Relaxed structures from a DFT study of a (100) superlattice of anatase TiO2 and HfO2; 2 and 1 cation planes in turn, stress-free

They can include metastable forms, forms that only their symmetry keeps from distorting, and reference structures, such as a clean host or a free molecule. Many lattices were held, and may come from another functional. Learned potentials proposed many of the starting structures, and made any amorphous part.

A crystal, started in the anatase structure (HfTi2O6), relaxed in r2SCAN+rVV10 with the lattice free:
{"group": "Imma", "cell": {"a": 3.873, "b": 11.524, "c": 9.853}, "sites": [["Hf", "4e", 0, 0.25, 0.6181], ["O", "4e", 0, 0.25, 0.4059], ["O", "4e", 0, 0.25, 0.8318], ["O", "8h", 0, 0.0778, 0.5767], ["O", "8h", 0, 0.0799, 0.1705], ["Ti", "8h", 0, 0.0812, 0.3699]]}

A crystal, started in the anatase structure (HfTi2O6), relaxed in LDA with the lattice free:
{"group": "P-1", "cell": {"a": 3.826, "b": 7.745, "c": 7.805, "alpha": 94.7, "beta": 104.18, "gamma": 104.3}, "sites": [["Hf", "2i", 0.3823, 0.6319, 0.1328], ["O", "2i", 0.17, 0.4338, 0.906], ["O", "2i", 0.1705, 0.7516, 0.5894], ["O", "2i", 0.1708, 0.092, 0.2495], ["O", "2i", 0.4059, 0.1551, 0.6569], ["O", "2i", 0.424, 0.8458, 0.0025], ["O", "2i", 0.4247, 0.5018, 0.3478], ["Ti", "2i", 0.3695, 0.9507, 0.7885], ["Ti", "2i", 0.3707, 0.2892, 0.4523]]}

A crystal, started in the anatase structure (HfTi2O6), loosely relaxed in PBEsol with the lattice free:
{"group": "Imma", "cell": {"a": 3.87, "b": 11.51, "c": 9.883}, "sites": [["Hf", "4e", 0, 0.25, 0.6179], ["O", "4e", 0, 0.25, 0.4064], ["O", "4e", 0, 0.25, 0.8312], ["O", "8h", 0, 0.0776, 0.5761], ["O", "8h", 0, 0.0801, 0.171], ["Ti", "8h", 0, 0.0812, 0.3697]]}
